{"formula": "cubic Y2O3", "sg": "Ia-3", "case": "point defect H_{i}, at the lowest point of the migration energy curve", "xc": "r2SCAN", "remark": "not checked against measurements", "relaxation volume for q = +1, EF at the VBM [Å^3]": 2.6, "relaxation volume in charge state +1 with the Fermi level at the conduction band minimum [Å^3]": 7.0}
{"formula": "bixbyite In2O3", "sg": "Ia-3", "case": "(N_{O}–Al_{In}) defect complex, charge-state-specific ground-state geometry", "xc": "r2SCAN", "remark": "not checked against measurements", "relaxation volume for q = +1, EF at the VBM [Å^3]": -8.6, "relaxation volume in charge state +1 with the Fermi level at the conduction band minimum [Å^3]": -3.2, "(dE_f/dε_∥)_min over orientations, (001) biaxial strain, tension positive, q = +1, EF = E_VBM [meV/%]": 41, "upper bound over defect orientations of the formation energy change per unit tensile biaxial strain in the (001) plane, charge +1, Fermi level at VBM [meV/%]": 165, "rate of change of the formation energy with uniaxial-stress tensile strain along [110], q = +1, Fermi energy at the valence band edge, lowest value over orientations [meV/%]": -4, "maximum strain derivative of the defect formation energy over orientations, uniaxial tension along [110], charge state +1, Fermi level at the VBM [meV/%]": 91}
{"formula": "ε-CoSi", "case": "point defect Y_{Co}", "xc": "RPBE", "remark": "not checked against measurements", "relaxation volume [Å^3]": 21.4, "strain derivative of the formation energy under tensile biaxial strain in the (001) plane [meV/%]": -335, "slope of defect formation energy vs. axial tensile strain, uniaxial stress in the [100] direction [meV/%]": -120}
{"formula": "L12 Al3Sc", "case": "point defect Al_{Sc}", "xc": "RPBE", "remark": "not checked against measurements", "relaxation volume [Å^3]": 0.2, "strain derivative of the formation energy under tensile biaxial strain in the (001) plane [meV/%]": -2, "slope of defect formation energy vs. axial tensile strain, uniaxial stress in the [100] direction [meV/%]": -1}
{"formula": "Ru2Al3", "sg": "I4/mmm", "case": "O trapped at a vacancy of Al, the lowest of the inequivalent Al sites, O next to 4 Al and 1 Ru, one Ru atom moved from its own site to a site of Al", "xc": "r2SCAN", "remark": "rough, from a coarse k-mesh", "relaxation volume [Å^3]": 1.2}
{"formula": "fcc Cu", "case": "point defect Va_{Cu}, at the lowest point of the migration energy curve", "xc": "PBEsol", "remark": "this method missed its lab check", "relaxation volume [Å^3]": -3.9}
{"formula": "Mo3Al", "sg": "Pm-3n", "case": "migration of the Cl interstitial, highest-energy TS for 3D migration, Cl coordination: 1 Al + 3 Mo", "xc": "r2SCAN", "remark": "rough, from a coarse k-mesh", "relaxation volume [Å^3]": 21.4}
{"formula": "wurtzite ZnO", "case": "(Li_{i}–Cu_{Zn}) defect complex, charge-state-specific ground-state geometry", "xc": "DD-r2SCAN", "remark": "not checked against measurements", "relaxation volume for q = +1, EF at the VBM [Å^3]": 5.1, "relaxation volume in charge state +1 with the Fermi level at the conduction band minimum [Å^3]": 7.6, "change in formation energy per unit tensile biaxial strain in the (001) plane for charge state +1 with the Fermi level at the valence band maximum [meV/%]": -65, "rate of change of the formation energy with uniaxial-stress tensile strain along [100], q = +1, Fermi energy at the valence band edge, lowest value over orientations [meV/%]": -40, "maximum strain derivative of the defect formation energy over orientations, uniaxial tension along [100], charge state +1, Fermi level at the VBM [meV/%]": -5}